{"formula": "Fe₆GaSi", "sg": "P4/mmm, tetragonal", "xc": "LDA", "net magnetic moment μ [μB per atom]": 1.34}
{"formula": "CaMg₅Ag₂", "sg": "Immm, orthorhombic", "case": "(010) slab, 4.3 Å thick film", "xc": "HSE06", "DOS near EF (about ±0.2 eV) [states/eV per atom]": 0.710}
{"formula": "NbAgIn₂", "sg": "P4/mmm, tetragonal", "case": "neutral Nb self-interstitial, supercell size: 32 atoms, reference: pure elements", "xc": "r2SCAN+D3(BJ)", "defect formation enthalpy ΔHf [eV]": 4.63}
{"formula": "Zr₃O", "sg": "R3̄c, rhombohedral", "xc": "MACE-MPA-0 (machine-learned potential)", "ΔEf [eV/atom]": -1.45}
{"formula": "Ta₃Mo₂Rh", "case": "film, in (010) orientation,, approximately 13 Å thick, {110} in cubic notation", "xc": "HSE06", "computed band-gap energy [eV]": 0.00}
{"formula": "Mg₂Si (dimagnesium silicide)", "sg": "P6̄2m, hexagonal", "case": "(101̄0) slab, 18.2 Å thick film", "xc": "HSE06", "WF [eV]": 3.68}
{"formula": "Ga₂AlN₂P", "sg": "P6₃mc, hexagonal", "xc": "WC", "DOS near EF (about ±0.4 eV) [states/eV per atom]": 0.053}
{"formula": "SrPd₂Bi₂", "sg": "P1̄, triclinic", "case": "neutral Pd self-interstitial, 30-atom supercell", "xc": "r²SCAN", "DOS near EF (about ±0.4 eV) [states/eV per atom]": 0.439}
{"formula": "A15 V₃Pd", "case": "Rh replacing Pd, site fraction 1/8", "xc": "HISS", "DOS near EF (about ±0.4 eV) [states/eV per atom]": 0.700}
{"formula": "Ag₂MnF₆", "sg": "C2/m, monoclinic", "case": "O replacing F (site 2 of 2), O doping level: 8.33%", "xc": "GGA-PBEsol", "lattice constant a [Å]": 5.461, "lattice constant b [Å]": 9.189, "cell length c [Å]": 4.768, "average nearest-neighbor distance at the doped site [Å]": 1.706, "relative change in volume per atom [%]": -2.571}
{"formula": "Hg₃Te₂S", "sg": "C2, monoclinic", "xc": "PET-OMAD-S+D3(BJ) (machine-learned potential)", "ΔEf [eV/atom]": -0.11}
{"formula": "weberite calcium pyroantimonate", "case": "P replacing O (2-fold site), site fraction 1/28", "xc": "GGA-PBEsol", "cell spin magnetic moment [μB]": 1, "maximum local spin moment [μB]": 0.437}
{"formula": "AgZnVO₄", "case": "film, in (100) orientation,, with a thickness of about 8 Å", "xc": "OFR2", "ionization potential [eV]": 6.71}
{"formula": "Li₂HgBr₄", "sg": "P4̄2m, tetragonal", "case": "Ga replacing Hg, site fraction 1/4", "xc": "HSE06", "computed widest gap in the density of states around EF [eV]": 2.906, "computed E_LUMO − E_HOMO [eV]": 0.000}
{"formula": "BaPdAg₂", "sg": "R3̄m, rhombohedral", "case": "(112̄0) slab, 9.3 Å thick film", "xc": "TM", "WF [eV]": 3.39}
{"formula": "LiRhF₆", "sg": "R3̄, rhombohedral", "case": "Ir replacing Rh, site fraction 1/4", "xc": "r²SCAN", "remark": "doubtful: two programs disagree under PBEsol", "ΔE_sub [eV]": -0.52}
{"formula": "MgYAu₄Zn₂", "sg": "R3̄m, rhombohedral", "case": "(112̄0) slab, 6.7 Å thick film", "xc": "HSE06", "remark": "doubtful", "DOS near EF (about ±0.2 eV) [states/eV per atom]": 0.375}
{"formula": "Nb2W2S5Se3", "sg": "Pm", "case": "As substituting for S (site 2 of 5), 1 in 10", "xc": "r2SCAN+rVV10", "DOS near EF (about ±0.4 eV) [states/eV per atom]": 0.484}
{"formula": "Hf2ZrSn2Se10", "sg": "P-1", "xc": "HSE12s+SOC", "computed widest gap in the density of states around EF [eV]": 0.379, "computed E_LUMO − E_HOMO [eV]": 0.379}
{"formula": "As₂Se₅ (diarsenic pentaselenide)", "sg": "Fdd2, orthorhombic", "xc": "mBEEF", "remark": "doubtful: it relaxed to a cell whose proportions differ from the given one's by over 8%", "computed widest gap in the density of states around EF [eV]": 2.596, "computed E_LUMO − E_HOMO [eV]": 2.596}
{"formula": "Pb₂CGe", "sg": "R3m, rhombohedral", "case": "(112̄0) slab, 4.0 Å thick film", "xc": "r²SCAN", "ionization potential [eV]": 4.58}
{"formula": "GeTiTe₃", "case": "2D slab", "xc": "GGA-PBEsol", "WF [eV]": 4.51}
{"formula": "Ca₂Pt₂Cd", "sg": "Immm, orthorhombic", "case": "(010) slab, 11.6 Å thick film", "xc": "BEEF-vdW", "DOS near EF (about ±0.2 eV) [states/eV per atom]": 0.407}
{"formula": "NbMo₂Se₂Te₄", "sg": "P3m1, trigonal", "xc": "r2SCAN+rVV10", "lattice constant a [Å]": 3.513, "cell length c [Å]": 21.20}
{"formula": "Mo₂S₃Te", "sg": "Pmm2, orthorhombic", "case": "neutral Mo vacancy (site 4 of 4), 24-atom supercell", "xc": "DD-RSH-CAM", "remark": "doubtful", "cell spin magnetic moment [μB]": 2}
{"formula": "Mg2Cr2O7", "sg": "C2/m", "case": "(110) surface, 14.8 Å film", "xc": "GGA-PBEsol", "net magnetic moment μ [μB per atom]": 0.18}
{"formula": "Ca₂TiRh₄As₃", "sg": "P4̄m2, tetragonal", "case": "Pb replacing As (4-fold site), site fraction 1/9", "xc": "LDA", "remark": "doubtful: it includes the strain energy of another functional's geometry", "ΔE_sub [eV]": 1.81}
{"formula": "Pt2PdIn4", "case": "(10-11) film, about 7 Å thick (on the ordered crystal's own axes), with Mg for the outermost In", "xc": "GGA-PBEsol", "computed band-gap energy [eV]": 0.00}
{"formula": "Hg₂Al₃GaSe₄", "sg": "Cm, monoclinic", "xc": "r²SCAN", "volume [A^3/atom]": 27.9}
{"formula": "Hf₂Pt₂InBi", "sg": "I4̄2d, tetragonal", "case": "neutral Bi-on-Pt antisite, 24-atom supercell", "xc": "r²SCAN", "mean radial displacement of the defect's first coordination shell (positive outward) [Å]": 0.175, "maximum atomic displacement in the host lattice [Å]": 0.383}
{"formula": "CsYCdBr₆", "sg": "P312, trigonal", "case": "(112̄0) slab, 3.6 Å thick film", "xc": "r²SCAN", "EA [eV]": 2.55}
{"formula": "CsSrCl₃ (cesium strontium chloride)", "sg": "P4/mbm, tetragonal", "xc": "PBEsol+D3(BJ)", "C44 [GPa]": 7.42, "ν (Hill average)": 0.338, "longitudinal sound speed in the polycrystalline material [km s⁻¹]": 3.450, "transverse acoustic velocity vT in polycrystalline form [km s⁻¹]": 1.707, "Debye temperature derived from elastic moduli [K]": 178.5}